Zr4InGeN2 (P-6m2), (11-20) surface, 6.5 Å film / DFT (PBEsol) / surface energy: 1.84 J/m²
Zr2Ti2CrN5 (I4/mmm), (110) surface, 8.7 Å film / BLYP (remark: doubtful: it includes the strain energy of another functional's geometry) / surface energy: 0.85 J/m²
Ga4P2AsSb (No. 17), Ge replacing P (site 1 of 2), 1 in 8 / DFT (r2SCAN) / lattice constant a: 5.675 Å / lattice constant b: 11.46 Å / lattice constant c: 5.660 Å / mean distance from the doped site to its 4 nearest neighbours: 2.453 Å / change in volume per atom: 0.723 %
Ru2NiCu (No. 123), Fe replacing Cu, 1 in 9 / WC (remark: doubtful) / net spin moment of the cell: 1.602 μB